First-principles data

Task: estimate the DFT (r2SCAN) result for hexagonal La2O3 [P-3m1].
Answer: mass per unit volume 6.606 g/cc, nearest-neighbor distance averaged over all atoms 2.435 angstrom, unit-cell parameter a 3.931 angstrom, c-axis lattice parameter 6.120 angstrom and ⟨d⟩ from the La site to its 7 NNs 2.530 angstrom
In experiments on it, the density is 6500 kg/m³ and a = 3.938, c = 6.136 Å (hexagonal).

Q: What does DFT (PBE) give for Sn5ZnSSe5 [Pm]?
A: The mass per unit volume is 5.118 g/cc, the nearest-neighbor distance averaged over all atoms is 2.657 angstrom, the unit-cell parameter a is 8.492 angstrom, the b-axis length is 4.113 angstrom, the c-axis lattice parameter is 10.46 angstrom and the β (conventional cell) is 105.3 deg.

Q: What does PBE+D3(BJ) give for B₆N₅Sb [Amm2, #38]?
A: The mass per unit volume is 3.407 g/cc, the nearest-neighbor distance averaged over all atoms is 1.508 angstrom, the unit-cell parameter a is 6.492 angstrom, the b-axis length is 2.638 angstrom, the c-axis lattice parameter is 14.61 angstrom and the ⟨d⟩ from the Sb site to its 3 NNs is 1.970 angstrom.

Task: estimate the DFT (PBE) result for AlInO₃ [P6₃/mmc, #194].
Answer: mass per unit volume 5.609 g/cc, nearest-neighbor distance averaged over all atoms 1.958 angstrom, unit-cell parameter a 3.285 angstrom, c-axis lattice parameter 12.02 angstrom and ⟨d⟩ from the Al site to its 5 NNs 1.898 angstrom

Q: What does DFT (PBEsol) give for Mn₃Ge [Pm3̄n, #223] (ε_[001] = -2%, uniaxial)?
A: The mass per unit volume is 8.889 g/cc, the nearest-neighbor distance averaged over all atoms is 2.282 angstrom, the shortest Mn–neighbor distance in the first coordination shell is 2.190 angstrom, the d_max from Mn to its first coordination shell is 2.747 angstrom and the average transverse strain is 0.663 %.

Q: What does DFT (PBEsol) give for AuLi₂Cl₃ [P3̄m1, #164]?
A: The mass per unit volume is 4.916 g/cc, the nearest-neighbor distance averaged over all atoms is 2.584 angstrom, the unit-cell parameter a is 3.663 angstrom, the c-axis lattice parameter is 9.221 angstrom and the ⟨d⟩ from the Li site to its 6 NNs is 2.556 angstrom.

Q: What does DFT (r2SCAN) give for ZnPtSi [F4̄3m, #216]?
A: The mass per unit volume is 9.773 g/cc, the nearest-neighbor distance averaged over all atoms is 2.516 angstrom, the unit-cell parameter a is 5.810 angstrom and the ⟨d⟩ from the Zn site to its 4 NNs is 2.516 angstrom.

Task: estimate the DFT (PBEsol) result for ordered Zr₀.₅Hf₀.₅O₂ [P4̄m2, #115].
Answer: mass per unit volume 8.440 g/cc, nearest-neighbor distance averaged over all atoms 2.067 angstrom, unit-cell parameter a 3.569 angstrom, c-axis lattice parameter 5.154 angstrom and ⟨d⟩ from the Hf site to its 4 NNs 2.061 angstrom

Task: estimate the DFT (PBEsol) result for SnNiLa₂O₆ [P4/mmm, #123].
Answer: mass per unit volume 7.353 g/cc, nearest-neighbor distance averaged over all atoms 2.100 angstrom, unit-cell parameter a 3.941 angstrom, c-axis lattice parameter 8.013 angstrom and ⟨d⟩ from the Sn site to its 6 NNs 1.993 angstrom

Task: estimate the DFT-LDA result for V₆SbN₂ [P312, #149].
Answer: mass per unit volume 6.612 g/cc, nearest-neighbor distance averaged over all atoms 2.045 angstrom, unit-cell parameter a 5.441 angstrom, c-axis lattice parameter 4.461 angstrom and ⟨d⟩ from the Sb site to its 6 NNs 2.516 angstrom

Task: estimate the DFT (r2SCAN) result for beta-MgH₂ [Pa3̄, #205].
Answer: mass per unit volume 1.607 g/cc, nearest-neighbor distance averaged over all atoms 1.951 angstrom, unit-cell parameter a 4.774 angstrom and minimum nearest-neighbour distance for Mg 1.951 angstrom
Experimentally, MgH2 (P42/mnm) has a density of 1.45 g/cm³.

Task: estimate the DFT (PBE) result for fluorite TiO2 [Fm-3m].
Answer: mass per unit volume 4.693 g/cc, nearest-neighbor distance averaged over all atoms 2.094 angstrom, unit-cell parameter a 4.835 angstrom and minimum nearest-neighbour distance for Ti 2.094 angstrom
When TiO2 (phase not stated) is measured, the density is 4.28 g/cm³ (300 K).